Simulation summary

| formula | system | method | remark | k$_{B}$ T² d ln k$_{des}$/dT for the gaseous product at 250 °C [eV] | log10 of the rate coefficient for desorption of the gaseous product in s⁻¹ at 250 °C |
|---|---|---|---|---|---|
| a-SiO$_{2}$ slab with 4.1 surface OH per nm² | reaction O-H* + Ru(EtCp)2 → O-Ru(EtCp)* + EtCpH (Ru(EtCp)2 = bis(ethylcyclopentadienyl)ruthenium) at a full inhibitor layer of butyl(dimethylamino)dimethylsilane (bound by SiMe2(nBu)(NMe2) + H* → SiC6H15* + C2H7N; 2.1 per nm²), in-plane cell area 1.45 nm², pressure of the gas 10 Pa | transition-state theory on ωB97M-V//r2SCAN+rVV10 | not checked against measurements; one patch of a glass that a learned potential made; the separated products may be too high; the slab has a lower form; with estimated vibrations | 0.78 | 10.2 |
| amorphous Si$_{3}$N$_{4}$, surface groups: 4.3 NH$_{2}$/nm² + 4.3 NH/nm² | reaction [CHO2]* + HfCl4 → Cl* + [CHO2]HfCl3 at a full inhibitor layer of HCOOH (bound by HCOOH + NH2* → CHO2* + NH3; 4.3 per nm²), less one molecule per cell,, in-plane cell area 1.16 nm², pressure of the gas 10 Pa | transition-state theory on optB88-vdW//r2SCAN+rVV10 | not checked against measurements; its edge-sharing tetrahedra may be unusually reactive; one patch of a glass that a learned potential made; the slab has a lower form; with estimated vibrations | 1.18 | 7.5 |